crystal; symmetry; case; functional; remark; result
Mg3Pd12Al; P4/mmm; neutral Pd vacancy (site 2 of 5), 32-atom cell; DFT-PBEsol; -; DOS within ~0.4 eV of EF 0.796 states/eV per atom
Ba2SrMg; P4/mmm; -; optPBE-vdW; -; DOS within ~0.4 eV of EF 1.315 states/eV per atom
MnCo3; P-6m2; (11-20) surface, 6.1 Å film; DFT-HSE06; doubtful: the cells may differ in a second way, such as a distortion that only some of them made, so their differences needn't come from the stated change; largest local magnetic moment (spin contribution) 4.199 Bohr magnetons
iron gallium sulfide Fe₂Ga₂S₅; P3̄m1; 2D slab, 1 layer; rVV10; not the ground state; WF 4.54 eV
ScBi₃Se₄TeS; Cm; -; r2SCAN+rVV10; -; "average bond length from Bi to its 6 closest atoms 2.986 Å; average bond length from Sc to its 6 closest atoms 2.797 Å"
scandium indium oxide ScInO₃; R3; Ge-on-In substitution (Ge_In) (site 1 of 2), 1 in 8; r2SCAN+rVV10; doubtful; "net spin magnetic moment per cell 0.407 Bohr magnetons; largest local magnetic moment (spin contribution) 0.015 Bohr magnetons"
ZrTa2Pt2Se10; P-3m1; -; DFT (LDA); -; DOS within ~0.4 eV of EF 0.315 states/eV per atom
intermetallic NbVMo₃(001); Cmcm; 4.4 Å film; DFT-HSE06; -; WF 4.51 eV